Simulation summary

Crystal & Case & Functional & Remark & Energy of the segregated solute minus that of the solute on a substitutional site in bulk Al$_{3}$Sc [eV] \\
\hline
Al substituting for Sc at the Σ11 (113)[1-10] symmetric tilt grain boundary in L12 Al3Sc & substituting on the most compressed Sc site, one antisite atom per 1.11 nm² & r2SCAN & not checked against measurements & 0.01 \\